| crystal | space group | system | functional | result |
|---|---|---|---|---|
| Ti4S5Se3 | P3m1 | P3m1 order with 30% unlike pairs | rev-vdW-DF2 | average DOS within approximately ±0.4 eV of the Fermi level 0.409 states/eV per atom |
| hexagonal Hf1 N6 Nb5 | P-6m2 | -1.2% uniaxial strain along [11-20] | optB86b-vdW | average DOS within approximately ±0.4 eV of the Fermi level 0.236 states/eV per atom |
| monoclinic S7 Se1 Sn2 W2 | Pm | - | DFT-LDA | average DOS within approximately ±0.4 eV of the Fermi level 0.350 states/eV per atom |
| hexagonal C2 Nb1 Ta1 | P-6 | +3% biaxial strain in the (0001) plane | DFT-LDA | average DOS within approximately ±0.4 eV of the Fermi level 0.560 states/eV per atom; E(ε) − E(0) 21.63 meV atom⁻¹; mean in-plane stress σ_∥ (positive = tensile) 10.29 GPa |